| compound | space group | system | functional | remark | result |
|---|---|---|---|---|---|
| Pb3Sn3SeS5 | Cm | - | HSE06 | - | lowest optical-branch frequency at the BZ center (negative for an imaginary mode) 41.24 1/cm |
| Sn2RbCsO3 | R-3m | 3 GPa | r2SCAN | - | lowest optical-branch frequency at the BZ center (negative for an imaginary mode) 67.14 1/cm |
| SiC2As4 | Pn-3m | - | PBEsol | - | lowest optical-branch frequency at the BZ center (negative for an imaginary mode) -222.2 1/cm |
| Ti4N2AsSb | P-6m2 | - | SevenNet-l3i5 (machine-learned potential) | doubtful: it relaxed to a cell whose proportions differ from the given one's by over 8% | lowest optical-branch frequency at the BZ center (negative for an imaginary mode) 57.88 1/cm |
| PdNiV4 | Cmmm | - | PBEsol | - | lowest optical-branch frequency at the BZ center (negative for an imaginary mode) 96.91 1/cm |
| 2-MnP4 | - | +1% isotropic strain within the (010) plane | HSE06 | - | lowest optical-branch frequency at the BZ center (negative for an imaginary mode) 176.1 1/cm |
| ZnCuV4 | P4/mmm | - | PET-OMat-S (machine-learned potential) | - | lowest optical-branch frequency at the BZ center (negative for an imaginary mode) 65.20 1/cm |
| alpha-VBiPbO5 | - | -1.5% strain along the [001] axis, no transverse cell relaxation | r2SCAN | - | lowest optical-branch frequency at the BZ center (negative for an imaginary mode) 46.57 1/cm; average ε∞ 4.913; n_avg (long-wavelength limit, mean over directions) 2.217 |
| SnPdLuLi | F-43m | - | r2SCAN | - | lowest optical-branch frequency at the BZ center (negative for an imaginary mode) 132.4 1/cm |
| Mg2EuAs2 | P-3m1 | -1% biaxial strain in the (0001) plane | CHGNet 0.3.0 (machine-learned potential) | - | lowest optical-branch frequency at the BZ center (negative for an imaginary mode) 71.96 1/cm |
| SrAsH | P21/m | -1.6% isotropic strain within the (010) plane | PBEsol | - | lowest optical-branch frequency at the BZ center (negative for an imaginary mode) 60.96 1/cm |
| TiS3 | Cmcm | +0.75% isotropic strain within the (010) plane | rVV10 | - | lowest optical-branch frequency at the BZ center (negative for an imaginary mode) 64.37 1/cm |
| Sb4Se3 | Pnma | at 0.5 GPa | rVV10 | - | lowest optical-branch frequency at the BZ center (negative for an imaginary mode) 19.68 1/cm |
| ZrS3 | P21/m | +2% strain along the [100] axis, no transverse cell relaxation | r2SCAN+D3(BJ) | - | lowest optical-branch frequency at the BZ center (negative for an imaginary mode) 81.34 1/cm |
| ZrRb2Cl6 | R-3 | - | rVV10 | - | lowest optical-branch frequency at the BZ center (negative for an imaginary mode) 18.57 1/cm |
| ScRuCo2C | P4/mmm | +2% biaxial strain in the (001) plane | r2SCAN | - | lowest optical-branch frequency at the BZ center (negative for an imaginary mode) 149.2 1/cm |
| Sc4Ba3O9 | R-3 | - | MACE-MPA-0+D3(BJ) (machine-learned potential) | - | lowest optical-branch frequency at the BZ center (negative for an imaginary mode) 59.48 1/cm |
| Sn4PtIr | P4/mmm | +1.6% isotropic strain within the (001) plane | SG4 | - | lowest optical-branch frequency at the BZ center (negative for an imaginary mode) 85.05 1/cm |
| BiY2O2 | I4/mmm | +4.5% uniaxial strain parallel to [100] | r2SCAN | - | lowest optical-branch frequency at the BZ center (negative for an imaginary mode) 54.63 1/cm |
| fluorite CdF2 | Fm-3m | -2.25% uniaxial strain parallel to [111] | r2SCAN | - | lowest optical-branch frequency at the BZ center (negative for an imaginary mode) 224.5 1/cm |
| Pb5Se3Te2 | Immm | - | LDA | - | lowest optical-branch frequency at the BZ center (negative for an imaginary mode) -32.33 1/cm |
| CsLiZnTe2 | I-4m2 | - | WC | - | lowest optical-branch frequency at the BZ center (negative for an imaginary mode) 54.68 1/cm |
| ordered Cd0.5Hg0.5Se | P4/mmm | - | HSE06 | - | lowest optical-branch frequency at the BZ center (negative for an imaginary mode) 38.91 1/cm |
| TlScSe2 | P63/mmc | - | PET-OMAD-S (machine-learned potential) | - | lowest optical-branch frequency at the BZ center (negative for an imaginary mode) 34.76 1/cm; average lattice thermal conductivity at room temperature 1.608 W m⁻¹ K⁻¹; lattice thermal conductivity κ⊥ (normal to c) at room temperature 1.794 W m⁻¹ K⁻¹; phonon thermal conductivity along the c-axis at room temperature 1.236 W m⁻¹ K⁻¹; mean κ_lat of the monoisotopic crystal at room temperature 1.612 W m⁻¹ K⁻¹ |